divanadium pentoxide (V$_{2}$O$_{5}$) in #189
functional: G0W0 from r2SCAN
calculated direct QP gap (G₀W₀+SOC): 1.61 eV
calculated minimum direct gap minus fundamental gap from G0W0 with spin-orbit coupling: 0.55 eV

Sr3YRuO6 in R-3c
functional: r²SCAN
shear modulus μ: 58 GPa
Young's modulus: 148 GPa

Sb$_{4}$Se$_{3}$ in #166
functional: optB86b-vdW
formation energy from the elements: -0.18 eV atom⁻¹

Ba4As2Te in Pnma
functional: HSE
calculated energy band gap: 1.69 eV

BaNi(SeO$_{4}$)$_{2}$ in #148
functional: r2SCAN+U
shear modulus μ: 34 GPa
Young's modulus: 84 GPa

CaMn$_{3}$O$_{4}$ in #31
functional: r²SCAN
bulk elastic modulus: 109 GPa

MnRu$_{2}$Al$_{3}$ in #164, (11-20) face
functional: r²SCAN
work function: 4.68 eV

Mn2IrPd2 in Cmmm
functional: r²SCAN
atomic volume: 14.3 Å³ per atom

layered LiVO$_{2}$
functional: r2SCAN+U
remark: the magnetic order is undecided
net spin moment: 0.00 μB/atom

hexagonal Bi2Ge2Te5 in P-3m1, start: r²SCAN
functional: G0W0's levels and their symmetry (from r2SCAN, with HSE06's spin-orbit coupling)
energy margin of the class assignment at the G0W0 level: 0.06 eV
E$_{inv}$ (G0W0, negative for inverted bands): -0.10 eV

VCo3Be2 in Cmcm
functional: r²SCAN
formation energy from the elements: -0.23 eV atom⁻¹

Eu$_{3}$Hf$_{3}$Sb$_{4}$ in #12
functional: r²SCAN
atomic volume: 29.2 Å³ per atom

Ti$_{2}$NiB$_{3}$ in #47
functional: derived from the RPA on formation and cohesion (on r2SCAN's orbitals)
RPA heat of formation per unit mass: 2.683 kJ/g

HfV2C in I4/mmm
functional: r²SCAN
formation energy from the elements: -0.48 eV atom⁻¹

SbO(BF$_{4}$) in #4
functional: r2SCAN+rVV10
bulk elastic modulus: 11 GPa

In2GeTe4 in Cmc21
functional: r2SCAN+rVV10
atomic volume: 34.7 Å³ per atom

CuZn$_{2}$FeTe$_{4}$ in #121
functional: r2SCAN+rVV10
bulk elastic modulus: 54 GPa

Pd2SnBi2 in Pnma
functional: r2SCAN+rVV10
theoretical density: 10.69 g/cm3
decomposition energy (negative if stable): 45 meV per atom
cohesive energy of the solid: 3.79 eV atom⁻¹
DOS at E$_{F}$: 0.41 per eV per atom

manganese disilicide (MnSi$_{2}$) in #70
functional: r²SCAN
largest atomic magnetic moment: 1.55 μB
magnetization: 0.00 T
absolute DOS spin polarization at E$_{F}$: 0.00 %
energy by which FM order is favored over the best competing order: -12 meV per magnetic atom

CoZrRuO$_{6}$ in #10
functional: r2SCAN+U
calculated energy band gap: 0.77 eV

TiW2O6 in P42/mnm
functional: r2SCAN+U
theoretical density: 8.38 g/cm3
decomposition energy (negative if stable): 15 meV per atom

niobium triselenide (NbSe$_{3}$) in #11, no spin
functional: r2SCAN+rVV10
theoretical density: 6.11 g/cm3
cohesive energy of the solid: 4.42 eV atom⁻¹
DOS at E$_{F}$: 0.461 per eV per atom
measured: NbSe3 (monoclinic, Pm): density 6.406 g/cm³

Nb$_{2}$Mn$_{2}$Si in #12
functional: r²SCAN
bulk elastic modulus: 154 GPa

cobalt orthoarsenate (Co$_{3}$(AsO$_{4}$)$_{2}$) in #2
functional: r2SCAN+U
largest atomic magnetic moment: 2.58 μB
magnetization: 0.00 T
energy by which FM order is favored over the best competing order: -11 meV per magnetic atom

Ba$_{2}$Sn$_{2}$Te in #139
functional: the RPA on formation and cohesion (on r2SCAN's orbitals)
E$_{coh}$ (RPA): 3.60 eV atom⁻¹

hcp Ru in P63/mmc
functional: r²SCAN
shear modulus μ: 209 GPa
Young's modulus: 520 GPa
measured: shear modulus 170 GPa (296 K), Young's modulus 431.49 GPa (hcp)

CsZr3F13 in R-3m
functional: HSE
calculated minimum direct band gap: 7.93 eV

LuRhO$_{3}$ in #62
functional: G0W0 with spin-orbit coupling
calculated energy band gap: 2.31 eV
measured: band gap 2.2 eV (perovskite, approximate value)

FeGeS$_{2}$ in #11
functional: r2SCAN+rVV10
atomic volume: 21.0 Å³ per atom

Cs4SiTe4 in P-43m
functional: r²SCAN
bulk elastic modulus: 10 GPa

magnesium dititanate (MgTi$_{2}$O$_{5}$) in #12
functional: r²SCAN
theoretical density: 3.85 g/cm3
cohesive energy of the solid: 6.32 eV atom⁻¹
measured: MgTi2O5 (Cmcm): density 3.58 g/cm³

Nb$_{5}$Co$_{4}$Ge in #12
functional: r²SCAN
formation energy from the elements: -0.18 eV atom⁻¹